DFT results

At the rev-vdW-DF2 level, an ordered monolayer of the alcohol C10H5F17O (R-OH → RO* + ½ H2, R = 1H,1H,2H,2H-perfluorodecyl) on adsorbate-free Ta(110) surface (2.61 × 10¹⁴ molecules/cm², 1 per cell) (remark: this kind of calculation missed its lab check; such tilts were far too large) shows a chain tilt angle from the surface normal of 50 deg.

At the rev-vdW-DF2 level, an ordered monolayer of the carboxylic acid C5H10O2 (R-COOH → RCOO* + H*, R = butyl, H* on a surface anion) on bare tetragonal SrTiO3(001), SrO-ended (3.3 × 10¹⁴ molecules/cm², 1 per cell) (remark: this kind of calculation missed its lab check; such tilts were far too large) shows a chain tilt angle from the surface normal of 64 deg.

At the rev-vdW-DF2 level, an ordered monolayer of the carboxylic acid C7HF5O2 (R-COOH → RCOO* + ½ H2, R = pentafluorophenyl) on bare Ru(0001) (2.65 molecules per nm², 1 per cell) (remark: this kind of calculation missed its lab check; such tilts were far too large) shows a chain tilt angle from the surface normal of 1 deg.

According to rev-vdW-DF2, an ordered monolayer of the amine C10H6F17N (R-NH2 → RNH2*, R = 1H,1H,2H,2H-perfluorodecyl) on adsorbate-free Ir(111) surface (2.24 × 10¹⁴ molecules/cm², 1 per cell) (remark: this kind of calculation missed its lab check; such tilts were far too large) has a chain tilt angle from the surface normal of 57 deg.

At the rev-vdW-DF2 level, an ordered monolayer of the alcohol C10H5F17O (R-OH → RO* + H*, R = 1H,1H,2H,2H-perfluorodecyl, H* on a surface anion) on (001) face of bare monoclinic ZrO2 (3.73 × 10¹⁴ molecules/cm², 1 per cell) (remark: this kind of calculation missed its lab check; such tilts were far too large) shows a chain tilt angle from the surface normal of 20 deg.

According to rev-vdW-DF2, an ordered monolayer of the amine C10H6F17N (R-NH2 → RNH2*, R = 1H,1H,2H,2H-perfluorodecyl) on adsorbate-free Ag(111) surface (2.78 × 10¹⁴ molecules/cm², 1 per cell) (remark: this kind of calculation missed its lab check; such tilts were far too large) has a chain tilt angle from the surface normal of 50 deg.

According to rev-vdW-DF2, an ordered monolayer of the carboxylic acid C9H18O2 (R-COOH → RCOO* + ½ H2, R = octyl) on adsorbate-free Al(111) surface (3.63 × 10¹⁴ molecules/cm², 1 per cell) (remark: this kind of calculation missed its lab check; such tilts were far too large) has a chain tilt angle from the surface normal of 52 deg.

According to rev-vdW-DF2, an ordered monolayer of the sulfonic acid C12H26O3S (R-SO3H → RSO3* + H*, R = dodecyl, H* on a surface anion) on rutile GeO2, clean (110) surface (2.8 × 10¹⁴ molecules/cm², 1 per cell) (remark: this kind of calculation missed its lab check; sensitive to the slab's thickness; such tilts were far too large) has a chain tilt angle from the surface normal of 58 deg.